DFT results

We ran r²SCAN, from the Fermi surface on MoON (I41md, no. 109) and found that its average plasma frequency is 4.38 eV.
We ran r2SCAN on Na4Ga3Ge3O12Cl sodalite and found that its volumetric mass density is 3.27 g cm⁻³, its energy relative to competing phases is -11 meV per atom and its atomisation energy per atom is 4.61 eV/atom.
We ran r²SCAN+D4 on an YB(01-18) slab (R-3m, no. 166) and found that its electron work function is 2.83 eV.
We ran r2SCAN on WMo (Fd-3m) and found that its ω_p,mid/ω_p,max (principal values) is 1, its solar absorptance α_s (flat surface) is 36 %, its daylight transmittance at a film thickness of 200 nm is 0.00 %, its quasi-static Q_LSPR (−ε_1/ε_2) at 555 nm is 0.00, its reflectance R at λ = 555 nm is 55 % and its reflectance difference between polarizations at 555 nm is 0 points.
When a Mg2Cd8Sb3As17(110) slab (C2, no. 5) is calculated with r²SCAN+rVV10, the surface energy is 0.66 J/m^2.
When YBeTaO5 (C2/c, no. 15) is calculated with r²SCANh, the computed E_gap is 5.18 eV.
We ran r²SCAN+D4 on ScSbSe3 (Pnma) and found that its volumetric mass density is 5.08 g cm⁻³.
We ran r²SCAN+rVV10 on the (10-14) surface of SiSF8 (R3m) (remark: may be polar) and found that its surface energy is 0.28 J/m^2.